Calculated properties

According to LDA, MoWCr$_2$Si$_8$ [P$\bar{1}$] (remark: doubtful: it includes the strain energy of another functional's geometry) has an energy of mixing from WCrSi4 and MoCrSi4 in the C2/m structure of -0.281 meV/atom.